Formula  Case  Theory  Remark  Result
S-substituted monoclinic HfO2(-111) (0.8 O/nm² replaced, initially bare surface)  reaction O(surface) + H2S(g) → S(surface) + H2O(g), lateral cell area of 1.31 nm²  (RPA+rSE)@PBEsol//r2SCAN+rVV10  not checked against measurements; rSE may overbind here  integral reaction energy at this coverage, averaged from zero coverage -0.18 eV
initially bare Si(100), with buckled dimers (p(2×2)), after adsorbing 1.7 HBr per nm²  reaction HBr(g) → HBr(surface, split or whole), 1.18 nm² cell  HSE06//r2SCAN+rVV10  r2SCAN+rVV10 missed its lab check on metals  integral reaction energy at this coverage, averaged from zero coverage -2.84 eV; average ΔE of reaction over the coverage range from 0.8 per nm² to the present coverage -2.87 eV
N-covered Cu(100) at a coverage of 11.8 N atoms/nm², starting from the clean surface  reaction 1/2 N2(g) → N(surface), lateral cell area of 1.01 nm²  RPBE//r2SCAN+rVV10  r2SCAN+rVV10 missed its lab check; the slab may be too thin  integral reaction energy at this coverage, averaged from zero coverage 1.42 eV; average ΔE of reaction over the coverage range from 7.9 per nm² to the present coverage 2.42 eV
O-covered Al(111) at a coverage of 29.0 O atoms/nm², starting from the clean surface  reaction H2O(g) → O(surface) + H2(g), lateral cell area of 0.83 nm²  r2SCAN+rVV10  this method missed its lab check; a rebuilt layer, which a real surface needn't reach  integral reaction energy at this coverage, averaged from zero coverage -2.76 eV